| Formula | Functional | Remark | Result |
|---|---|---|---|
| amorphous Ge51Ti49 oxide | r²SCAN+rVV10 | a learned potential made the glass | material density 3.841 g/cm^3; E 71.861 GPa; mean number of nearest neighbours around a cation 4.740; bond length (mean) 1.839 angstrom; energy of formation from the elements -2.466 eV/atom |
| amorphous Hf43Al35Si22 oxide | r²SCAN+rVV10 | a learned potential made the glass | material density 5.956 g/cm^3; E 123.929 GPa; mean number of nearest neighbours around a cation 5.207; bond length (mean) 1.940 angstrom; energy of formation from the elements -3.357 eV/atom |
| Ta-Zr-O glass (cation ratio Ta:Zr = 50:50) | r²SCAN+rVV10 | a learned potential made the glass | material density 6.939 g/cm^3; E 115.677 GPa; mean number of nearest neighbours around a cation 6.240; bond length (mean) 2.063 angstrom; energy of formation from the elements -3.329 eV/atom |
| amorphous Al66Li34 oxide | r²SCAN+rVV10 | a learned potential made the glass | material density 2.721 g/cm^3; E 115.662 GPa; mean number of nearest neighbours around a cation 4.130; bond length (mean) 1.848 angstrom; energy of formation from the elements -3.010 eV/atom |
| glassy zirconium-platinum-nickel-phosphorus (57 at.% Zr, 13 at.% Pt, 12 at.% Ni and 18 at.% P) | r²SCAN | a learned potential made the glass | material density 7.994 g/cm^3; average number of nearest neighbors per atom 11.62; bond length (mean) 2.974 angstrom; energy of formation from the elements -0.839 eV/atom |
| amorphous Zn43In30Ga27 oxide | r²SCAN+rVV10 | a learned potential made the glass | material density 6.00 g/cm^3 |
| amorphous Hf40Ta30Zr30 oxide | r²SCAN+rVV10 | a learned potential made the glass | material density 7.777 g/cm^3; E 137.552 GPa; mean number of nearest neighbours around a cation 6.318; bond length (mean) 2.084 angstrom; energy of formation from the elements -3.478 eV/atom |
| glassy tungsten-nickel (73 at.% W and 27 at.% Ni) | r²SCAN | a learned potential made the glass | material density 16.897 g/cm^3; average number of nearest neighbors per atom 12.604; bond length (mean) 2.772 angstrom; energy of formation from the elements 0.295 eV/atom |
| Na/Zn-doped SiO2 glass (15 cation % Na and 5 cation % Zn) | r²SCAN+rVV10 | a learned potential made the glass | material density 2.424 g/cm^3; E 59.672 GPa; mean number of nearest neighbours around a cation 4.188; bond length (mean) 1.796 angstrom; energy of formation from the elements -2.862 eV/atom |
| germanium-antimony-tellurium glass (13 at.% Ge, 11 at.% Sb and 76 at.% Te) | r²SCAN+rVV10 | a learned potential made the glass | material density 5.649 g/cm^3; E 21.219 GPa; average number of nearest neighbors per atom 2.548; bond length (mean) 2.783 angstrom; energy of formation from the elements 0.060 eV/atom |
| amorphous Ta82Ti18 oxide | r²SCAN+rVV10 | a learned potential made the glass | material density 6.946 g/cm^3; E 88.303 GPa; mean number of nearest neighbours around a cation 5.617; bond length (mean) 1.948 angstrom; energy of formation from the elements -3.056 eV/atom |
| glassy zirconium-iron-copper (42 at.% Zr, 40 at.% Fe and 18 at.% Cu) | r²SCAN | a learned potential made the glass | material density 7.285 g/cm^3; average number of nearest neighbors per atom 12.173; bond length (mean) 2.855 angstrom; energy of formation from the elements 0.044 eV/atom |